First-principles data

Crystal, Symmetry, Case, Functional, Remark, Result
CuAuV₄C₂, "P6̄m2, no. 187", -, DFT (PBEsol), -, density of states within about 0.4 eV of the Fermi level 0.658 states/eV per atom
Hf4TaSe10, P-1, "Nb substituting for Hf (site 1 of 2), 1 in 8", vdW-DF-cx, -, density of states within about 0.4 eV of the Fermi level 0.337 states/eV per atom
KBaTa2O6, Fm-3m, "neutral K interstitial, 30-atom cell", r²SCAN+SOC, -, density of states within about 0.4 eV of the Fermi level 0.186 states/eV per atom
Mo4S2Se5Te, Pm, "neutral Te-on-Mo antisite (next to 1 S, 3 Se and 2 Te), 24-atom cell, from the pure elements", vdW-DF3-opt2, doubtful: it includes the strain energy of another functional's geometry, formation energy 4.9 eV
GaAg₂S₃, "Cc, no. 9", "P replacing S (PS) (site 3 of 3), 1/24 substitution", DFT-LDA, -, density of states within about 0.4 eV of the Fermi level 0.522 states/eV per atom
Al₆Cu₂MoNb₃, "P3m1, no. 156", -, PET-OMat-S (machine-learned potential), -, formation energy -0.3 eV/atom
scandium vanadate (ScVO₄), "Cmcm, no. 63", "Hf replacing vanadium (Hf_{V}), 1/6 substitution", DFT (r2SCAN), doubtful, substitution energy 1.1 eV
Sc₃Te₂Se₂, "C2/m, no. 12", "(110)-oriented surface, film 7.4 angstroms in thickness", DFT (r2SCAN), -, density of states within about 0.2 eV of the Fermi level 0.418 states/eV per atom
Ta₂HfV₂C₅, "R3m, no. 160", -, DFT (PBEsol), -, density of states within about 0.4 eV of the Fermi level 0.371 states/eV per atom
Zn₅Pd₆Hf, "Cmmm, no. 65", "(010)-oriented surface, film 12.0 angstroms in thickness", rev-vdW-DF2, doubtful, density of states within about 0.2 eV of the Fermi level 0.559 states/eV per atom
PtLaGeSi, "P2₁/m, no. 11", "(110)-oriented surface, film 9.0 angstroms in thickness", DFT (r2SCAN), -, mean distance to the nearest neighbour 2.582 Å; distance between the film's outermost nuclei 7.874 Å; shortest distance between two atoms 2.352 Å
Cd5ZnTe6, P31m, "(10-10) surface, 20.4 Å film", hybrid DFT (HSE06), -, mean distance to the nearest neighbour 2.752 Å; distance between the film's outermost nuclei 18.86 Å; shortest distance between two atoms 2.634 Å
ordered Cd₀.₂Hg₀.₈Se₀.₆Te₀.₄, "Cm, no. 8", "neutral Te antisite on the Se site (TeSe) (site 2 of 3), 30-atom cell, chemical potentials of the pure elements", r²SCAN+D3(BJ), doubtful: it includes the strain energy of another functional's geometry, formation energy 0.1 eV
In₃AsSSe₂, "Pmn2₁, no. 31", "(100)-oriented surface, film 4.1 angstroms in thickness", SevenNet-l3i5 (machine-learned potential), -, surface energy 0.3 J/m2
Cu₂MnTeO₆, "R3, no. 146", "neutral Cu vacancy (VCu) (3-fold site), 40-atom simulation cell", DFT (PBEsol), doubtful, net spin moment of the cell 5 μB; largest spin moment on one atom 2.353 μB
BiTeS, "C2/m, no. 12", -, DFT (r2SCAN), doubtful: it includes the strain energy of another functional's geometry, formation energy -0.3 eV/atom
Li5HF4, R-3m, "Pd substituting for Li (site 2 of 3), 1 in 20", DFT (r2SCAN), doubtful: the result may have an error that comes from the set-up or the analysis, mean distance from the doped site to its 6 nearest neighbours 2.134 Å
Nb₅Se₄, "I4/m, no. 87", -, MVS, -, density of states within about 0.2 eV of the Fermi level 0.528 states/eV per atom
Ti2GaC MAX phase, P63/mmc, "Fe substituting for Ga, 1 in 8", DFT (PBEsol), -, density of states within about 0.4 eV of the Fermi level 0.521 states/eV per atom; spin polarisation near the Fermi level -6.02 %; largest spin moment on one atom 2.438 μB
AlInSrTe₄, "P4/nbm, no. 125", "(100)-oriented surface, film 4.1 angstroms in thickness", DFT (r2SCAN), -, electron affinity 3.7 eV
ordered MnCoSi₀.₅Ge₀.₅, "P6̄m2, no. 187", "(112̄0)-oriented surface, film 4.0 angstroms in thickness", vdW-DF2, -, density of states within about 0.2 eV of the Fermi level 1.119 states/eV per atom; spin polarisation near the Fermi level 3.36 %; largest spin moment on one atom 2.348 μB
Zn₁₂Ag₃Ti, "P4/mmm, no. 123", "neutral Ag vacancy (VAg) (site 2 of 2), 32-atom simulation cell", DFT (r2SCAN), -, mean outward shift of the defect site's first shell of neighbours -0.089 Å; largest shift of a host atom 0.139 Å
InZn₂Sc₃, "P4/mmm, no. 123", "Mg replacing In (MgIn), 25% Mg-doped", vdW-DF-C09, -, density of states within about 0.4 eV of the Fermi level 0.784 states/eV per atom
Ti₂Hf₄CN₅, "P3m1, no. 156", "neutral N antisite on the C site (NC), 48-atom cell, chemical potentials of the pure elements", DFT-LDA, doubtful: it includes the strain energy of another functional's geometry, formation energy -2.3 eV